{"compound": "Pt1 Si1", "space_group": "I4/mcm, no. 140", "system": "helium in an interstitial position (He_i)", "method": "DFT-r2SCAN", "single-atom helium binding energy in the host [eV]": -0.16, "change in cell volume induced by one extra helium atom [Å3]": 0.8, "change in total magnetization of the cell upon insertion of one He atom [μB]": 0.00}